Computed values

According to r2SCAN+rVV10, rhombohedral K4CaI6 (space group R-3c) has a volume of 41.5 Å³/atom. At the r2SCAN+rVV10 level, trigonal Pt2Bi3Te (space group P-3m1) shows a volume of 26.4 Å³/atom. At the r²SCAN level, orthorhombic FeNi2 (space group Immm) shows a volume of 10.9 Å³/atom. According to r²SCAN, cubic La3ThN4 (space group Pm-3m) has a volume of 18.2 Å³/atom.